DFT results

According to DFT-r2SCAN, the Cl-N pair (Cl off-centre on a vacant Ru site and interstitial N) in Ru in P63/mmc (96-site supercell) (remark: not checked against measurements; may include binding to the vacancy beside Cl; the interaction reaches far, so further shells and periodic images may matter) has a binding energy (of the most stable configuration found, positive if they attract) of 1.074 eV.
At the PBEsol on rescaled r2SCAN geometries level, the Ag-S pair (Ag on Cu's site and S on Cu's site) in Cu in Fm3̄m, #225 (108-site supercell, r = 2.79 Å, lattice-site spacing 2.53 Å, no neighbours of the host in common) (remark: the same calculation in r2SCAN missed its lab check on indium's pairs in Cu and Ag) shows a binding energy (positive if they attract) of 0.019 eV.
At the PBEsol on rescaled r2SCAN geometries level, the Cu-S pair (Cu on Mo's site and S on Mo's site) in Mo in Im-3m (108-site supercell, 2.96 Å apart, on lattice sites 2.73 Å apart, sharing no host neighbours) (remark: the same calculation in r2SCAN missed its lab check on indium's pairs in Cu and Ag) shows a binding energy (positive if they attract) of 0.084 eV.